Calculated properties

| crystal | symmetry | case | method | remark | result |
|---|---|---|---|---|---|
| Sr6IrPt | P-31c | neutral Sr-on-Pt antisite, 32-atom cell, from the pure elements | MS2 | doubtful: it includes the strain energy of another functional's geometry | defect formation energy 2.68 eV |
| plutonium(III) oxybromide (100) | P4/nmm | slab thickness = 10.1 Å | HSEsol | doubtful: it includes the strain energy of another functional's geometry | surface energy 0.62 J/m² |
| FeB4O7 | Cmcm | - | GGA-PBEsol | - | density of states within about 0.4 eV of the Fermi level 0.254 states/eV per atom; spin polarisation near the Fermi level -100 %; largest spin moment on one atom 3.435 μB |
| Cs2Te3 (110) | Cmc21 | slab thickness = 20.6 Å | r²SCAN | - | ionization potential 4.12 eV |
| Li3SbO4 | P2/c | (010) surface, 12.2 Å film | r²SCAN | - | ionization potential 6.44 eV |
| Sc4SbS2 | P21/m | B_S, site fraction 1/8 | r²SCAN | - | substitution energy 3.05 eV |
| Ba2ScFeO6 | Fm-3m | O_i⁰, 40-atom supercell, elemental reference states | GGA-PBEsol | not the ground state | defect formation energy 1.77 eV |
| Fe3Ni5 | R3m | - | GGA-PBEsol | - | density of states within about 0.4 eV of the Fermi level 1.300 states/eV per atom; spin polarisation near the Fermi level -37.58 %; largest spin moment on one atom 2.458 μB |
| Cu4In | C2/c | Sn_In, site fraction 1/6 | r²SCAN+D3(BJ)-ATM | doubtful: it includes the strain energy of another functional's geometry | substitution energy 0.13 eV |
| Mg2Al2Se3Te2 | P-3m1 | - | DD-r²SCANH | - | calculated widest gap near the Fermi level 3.166 eV; calculated gap between filled and empty levels 3.166 eV |
| RbAgHgSe2 (010) | C2/m | slab thickness = 8.8 Å | DFT-LDA | - | ionization potential 4.22 eV |
| Ba3Sr3Ta2N6 | Pm | - | GGA-PBEsol | doubtful: the cell and its end members may not have kept one structure | energy of mixing from Sr3TaN3 and Ba3TaN3 in the Cmcm structure 17.48 meV/atom |